harmonic transition-state theory on r2SCAN+rVV10//rev-vdW-DF2 run on surface reaction cyclo[CH(CH₃)CH₂CH₂CH₂CH₂](ads) → cyclo[C(CH₃)CH₂CH₂CH₂CH₂](ads) + H(ads) on Rh(211) (remark: the same calculation in rev-vdW-DF2 missed its lab check on barriers; the slab's lower magnetic state isn't used) finished: log10 k_fwd (s⁻¹) at 200 °C = 10.4, log10 k_fwd (s⁻¹) at 300 °C = 10.7, log10 k_fwd (s⁻¹) at 400 °C = 11.0, base-10 logarithm of the per-site reverse rate constant in s⁻¹ at 300 °C and unit coverages = 6.0, log10 of the fraction of gas-phase collisions with the surface that lead to reaction at 300 °C = 0.0
RPBE ΔSCF on r2SCAN+rVV10 geometries run on pristine NiAl (110) facet, B atom (bonded to 3 Cl, and to Ni of the surface) of intact adsorbed BCl3, surface coverage 1.08 nm⁻² (remark: its lab check passed, but had no case like this) finished: B 1s binding energy (referenced to the Fermi level, calibrated to one measured line) = 191.51 eV
HSE06 on r2SCAN geometries run on amorphous InGaO_x (In/Ga = 1/2), Ga atom (neighbours O at 1.83, 1.86, 1.89 and 1.98 Å; H at 2.11 Å; nearest metal Ga at 3.08 Å; 2.11 Å from the defect) at interstitial H (charge 0; as H on metal; nearest metals Ga at 2.1 Å, Ga at 2.5 Å, In at 2.5 Å, Ga at 2.6 Å and Ga at 3.1 Å) (remark: a learned potential made the glass; this form is never the stable one in HSE06) finished: atomic s spin population ρ_s in the PAW sphere = -0.007 electrons, p-projected spin density integrated over the atomic PAW sphere = -0.003 electrons, d spin density integrated over the atom's PAW sphere = 0.009 electrons
r2SCAN+rVV10 run on lone Cu ad-atom directly on GaN(101̄0), with no layer in between finished: d_min(adatom–N) at the lowest-energy adsorption site = 1.90 Å, elevation above the unadsorbed surface's outermost atom at the energetically lowest site = 1.44 Å, net Bader charge at the lowest-energy adsorption site = 0.22 e, adatom local spin magnetic moment, magnitude, by Hirshfeld analysis at the energetically most favourable site = 0.48 μB
r2SCAN run on Cl interstitial in amorphous In-Ga-Zn-O (In:Ga:Zn = 1:1:4), relative to ½Cl₂ with E_F at the conduction band minimum, for a site whose q = -1 configuration is chloride, Cl bridging two Zn atoms at 2.38 and 2.83 Å (remark: a learned potential made the glass; not checked against measurements; one site in one model) finished: defect formation energy E^f[X^q] for q = -1 = -1.61 eV
optB88-vdW//rev-vdW-DF2 run on CH₂CHCCH on a tetragonal MoSi₂(110) surface terminated by both Mo and Si atoms (remark: the same calculation in rev-vdW-DF2 missed its lab check) finished: E_ads (negative if bound) = -3.27 eV, formation energy relative to CH₄(g) and H₂(g) = 3.53 eV
scalar-relativistic LDA run on krypton–platinum neutral-atom pair in isolation, for the lowest-energy unrestricted determinant found (remark: unlike r2SCAN's) finished: N↑ − N↓ at 2.6 Å separation = 0.00
ωB97M-V//PBE0-D3(BJ) run on gaseous PI2 finished: ground-state spin multiplicity (2S+1) = 2
B3LYP-D4/C-PCM run on the third transition state in the aqueous cleavage of the Si-O bond of Si(CH3)(OH)2-OSiH3 (a cluster model of a low-k organosilicate) by H2F3⁻, 3 further explicit waters, etchant at 1 mol/L, associative path; at this point: Si-O breaks and 2 H transfers finished: r(Si–O_leaving) = 1.994 Å, abs(ν_imag) = 120 1/cm
r2SCAN+rVV10 run on H-covered Si(110) surface, apart from the reacting sites, reaction AlCl3(g) → AlCl2* + Cl* (dissociative adsorption) at two bonded surface atoms (bare Si and bare Si), in-plane supercell area 1.25 nm² (remark: not checked against measurements) finished: reaction energy ΔE, separated reactants → product = -2.11 eV
r2SCAN+rVV10 with HSE06 band edges run on wurtzite CdSe, Sn-for-Se substitution (Sn_Se) (remark: spin-orbit coupling matters here, and is left out) finished: double donor level (2+/+) above E_v = 0.60 eV, double donor level (2+/+) below E_c = 0.98 eV, donor level (+/0) above E_v = 0.94 eV, donor level (+/0) below E_c = 0.64 eV, acceptor level (0/-) above E_v = 1.44 eV, acceptor level (0/-) below E_c = 0.15 eV
PBE0-D3(BJ)//ωB97X-D3(BJ) run on polar dissociation of an isolated HfFCl₂ molecule to HfCl₂⁺ and F⁻ by electron impact (remark: not checked against measurements) finished: thermochemical onset at 0 K = 10.94 eV
scalar-relativistic r2SCAN run on an isolated pair of neutral Ni and Zn atoms, lowest electronic state found finished: highest occupied molecular orbital (HOMO) energy at r = 2 Å = -4.41 eV, highest occupied molecular orbital (HOMO) energy at r = 2.2 Å = -4.25 eV
r2SCAN with half a core hole run on amorphous InGaO_x (In/Ga = 3/1), O atom (neighbours Ga at 1.89 Å (which has 4 O), In at 2.29 Å (5 O), In at 2.34 Å (5 O), In at 2.36 Å (6 O)), quenched structure 2, no defects, broadening of 1 eV, energy axis shifted so the ZnO peak matches experiment (remark: such values missed their lab check; a learned potential made the glass) finished: O K-edge absorption onset at a cross section of 0.25 Mb = 531.63 eV, spectral centroid E_c of the oxygen K-edge absorption in the range 528 to 548 eV = 538.26 eV, 1st peak energy in O K-XANES (of 3 peaks) = 533.5 eV, O K-edge absorption peak energy (2nd of 3 peaks) = 537.4 eV, O K-edge absorption peak energy (3rd of 3 peaks) = 539.1 eV
r2SCAN+rVV10 run on BuSH adsorbed on β-Si3N4(0001) with 6.0 F and 6.0 NH per nm², coverage 0.67 per nm², intact finished: slab deformation energy = 0.02 eV, energy cost of distorting the adsorbate from its free geometry to its adsorbed geometry = 0.01 eV, adsorbate-surface interaction energy E_int at the adsorbed geometry = -0.59 eV, E_c^nl contribution to E_ads = -0.32 eV
r2SCAN+rVV10 run on (101) surface of α-cristobalite SiO₂ with 4.9 NH₂ groups per nm², gain peak (mostly the antisymmetric N-H stretch of NH2 bonded to Hf and Si) in the infrared difference spectrum (after less before, reacting groups only, field normal to the surface, 20 cm-1 line width) of the step N-H* + HfCl4 → N-HfCl3* + HCl, 1.6 nm² per periodic cell (remark: not checked against measurements; one of several forms of this termination; the product may have lower forms) finished: per-cell gain in infrared absorption intensity, given as that of one equally tall line = 22 km/mol